Computed values

Task: estimate the vdW-DF-cx result for neutral antisite aluminum on the iron sublattice (site 2 of 2) in Fe<sub>6</sub>AlGe [P-6m2] (24-atom cell, from the pure elements) (remark: doubtful: it includes the strain energy of another functional's geometry).
Answer: E<sub>form</sub> -0.18 eV

Q: What does OFR2 give for bromine incorporated on the nitrogen sublattice in zinc-blende GaN (1 in 16) (remark: doubtful: it includes the strain energy of another functional's geometry)?
A: The ΔE<sub>sub</sub> is 5.18 eV.

Q: What does DFT-LDA give for elpasolite-type K2LiFeF6 [Fm-3m]?
A: The largest local magnetic moment (spin contribution) is 4.122 μ_B.

Task: estimate the DFT (r2SCAN) result for a neutral vacancy on the phosphorus sublattice in UNi<sub>2</sub>P<sub>2</sub> [I4/mmm] (25-atom cell).
Answer: DOS within ~0.4 eV of E<sub>F</sub> 0.852 states/eV per atom, spin polarisation of the electronic states near the Fermi level 43.30 %, net spin magnetisation per cell 11.56 μ_B and largest local magnetic moment (spin contribution) 2.100 μ_B